Simulation summary

Task: estimate the DFT-PBE result for TaW2B4 [Immm].
Answer: net moment 0.00 μB/atom